* C10H12N2 [Cc]: r2SCAN+D3(BJ) shortest H–neighbor distance in the first coordination shell 1.031 Å, maximum first-shell bond length around hydrogen 1.096 Å